Simulation summary

| formula | symmetry | method | E_f [eV atom⁻¹] |
|---|---|---|---|
| C₃Bi | No. 166 | r2SCAN+rVV10 | 0.04 |